We ran r²SCAN on HSE06 geometries on the niobium–vacancy complex (Nb_Zr–v_O) in monoclinic zirconia (charge 0, spin 1/2, on the O site with 4 Zr at a mean 2.21 Å, about C1 symmetry, nucleus: Zr with 7 O at 2.05 to 2.28 Å, 3.41 Å from the atom with the most spin) (remark: hardly checked against measurements for such a metal; the isotropic part is numerically unsure by about 3 MHz; the isotropic part lacks core polarization; in a test radical the isotropic part was over 25% off the all-electron value) and found that its ⁹¹Zr isotropic hyperfine coupling constant is -6.73 MHz.

When the band of the rock of CH2 bonded to C and N (mixed with the rock of CH3 bonded to C; the lower in wavenumber of 2 such; one mode per cell) at the reacting site after the step N-Hf(NH2)(NEtMe)2* + NH3 → N-Hf(NH2)2(NEtMe)* + HNEtMe (earlier: Hf(NEtMe)4 binds at N-H and loses NEtMe as HNEtMe, then NH3 replaces the grafted group's NEtMe with NH2, releasing HNEtMe) on β-Si3N4(0001) with 6.0 NH2 and 6.0 NH per nm² (1.5 nm² cell) is calculated with r²SCAN+rVV10 (remark: the product may have lower forms), the weight of the assigned motion in the band is 41 %.

When the added Hf atom (originally bonded to 6 F) carrying 3 OCH3 (the surface has 3 F fewer) on HfF₄(100) slab with one more HfF₄ unit (surface area of 1.52 nm² per cell) is calculated with r²SCAN+rVV10, the atoms-in-molecules (AIM) Bader charge of Hf is 2.78 e, the total ligand charge by Bader partitioning is -1.82 e, the outward displacement of the Hf atom is 0.72 Å, the shortest surface bond of the Hf atom is 2.20 Å and the residual coordination number of the Hf atom to the surface is 2.

When one S atom on free-standing graphene with a single C vacancy whose 3 rim atoms are replaced by N is calculated with HSE06-D3(BJ) on r²SCAN+rVV10 geometries (remark: barely checked against measurements), the adsorption energy at the most favorable site (isolated-atom reference, positive if exothermic) is 2.18 eV and the lowest-energy-site energy relative to adsorption on the pristine layer is -1.65 eV.